DFT results

With r2SCAN meta-GGA, we obtain for the (110) surface plane of Zn2VO4 (#91) a valence band maximum below the vacuum level of 4.64 eV.
Calculations on the (120) surface plane of perovskite MnTiO3 with r2SCAN meta-GGA yield a valence band maximum below the vacuum level of 5.62 eV.
With r2SCAN meta-GGA, we obtain for the (010) surface of Mg2HgTe3 (Cc) a valence band maximum below the vacuum level of 5.85 eV.
With r2SCAN meta-GGA, we obtain for the (21-31) surface of TeO3 (R-3c) a valence band maximum below the vacuum level of 6.34 eV.
Calculations on the (001) surface of Y2O2Te (I4/mmm) with r2SCAN meta-GGA yield a valence band maximum below the vacuum level of 6.16 eV.
With r2SCAN meta-GGA, we obtain for the (11-20) surface plane of LiNbO3-type MgSnO3 a valence band maximum below the vacuum level of 7.04 eV.
With r²SCAN+rVV10, we obtain for the (2-1-12) surface plane of BaSiTeO6 (#149) a valence band maximum below the vacuum level of 6.38 eV.
Calculations on the (001) surface plane of AgIn2AsTe2 (#119) with r²SCAN+rVV10 yield a valence band maximum below the vacuum level of 5.00 eV.
Calculations on the (010) surface plane of BaSrAuN (#63) with r2SCAN meta-GGA yield a valence band maximum below the vacuum level of 3.73 eV.
Calculations on the (100) surface plane of Ba4FeNbO8 (#65) with r2SCAN meta-GGA yield a valence band maximum below the vacuum level of 2.55 eV.
With r2SCAN meta-GGA, we obtain for the (0001) surface plane of Cs2Al2Sb2O7 (#164) a valence band maximum below the vacuum level of 4.02 eV.
With r2SCAN meta-GGA, we obtain for the (0001) surface plane of Al2CS (#164) a valence band maximum below the vacuum level of 5.84 eV.
With r2SCAN meta-GGA, we obtain for the (01-12) surface of CoF3 (R-3c) a valence band maximum below the vacuum level of 8.73 eV.
With r2SCAN meta-GGA, we obtain for the (10-1) surface plane of Sr2Mg3H10 (#12) a valence band maximum below the vacuum level of 5.42 eV.
With r²SCAN+rVV10, we obtain for the (0001) surface plane of Sn2Te3 (#162) a valence band maximum below the vacuum level of 5.61 eV.
Calculations on the (11-20) surface plane of AlGeP (#156) with r2SCAN meta-GGA yield a valence band maximum below the vacuum level of 5.20 eV.
Calculations on the (0001) surface plane of TlDyS2 (#166) with r²SCAN+rVV10 (remark: 4f levels left out) yield a valence band maximum below the vacuum level of 4.49 eV.
Calculations on the (101) surface of SrCaTi2O6 (Cmcm) with r2SCAN meta-GGA yield a valence band maximum below the vacuum level of 6.59 eV.
With r2SCAN meta-GGA, we obtain for the (001) surface plane of Cu3V2O8 (#2) a valence band maximum below the vacuum level of 6.81 eV.
With r2SCAN meta-GGA, we obtain for the (0001) surface plane of AlSiTe3 (#148) a valence band maximum below the vacuum level of 5.66 eV.
With r²SCAN+rVV10, we obtain for the (001) surface plane of C22H4O2F8 (#2) a valence band maximum below the vacuum level of 6.42 eV.
With r2SCAN meta-GGA, we obtain for the (102) surface of Zn3MnS4 (I-42m) a valence band maximum below the vacuum level of 6.02 eV.
With r2SCAN meta-GGA, we obtain for the (010) surface of Na2BeSe2 (Ibam) a valence band maximum below the vacuum level of 4.51 eV.
Calculations on the (110) surface plane of HfSi2O6 (#15) with r2SCAN meta-GGA yield a valence band maximum below the vacuum level of 7.21 eV.